{"formula": "Ba3Mg2As4", "sg": "No. 12", "case": "at 6 GPa", "xc": "SOGGA", "remark": "without LO-TO splitting", "top zone-centre optical mode [cm⁻¹]": 308}